First-principles data

- trigonal In2AlNAs2 (P3m1): DFT-r2SCAN calculated band gap 0.00 eV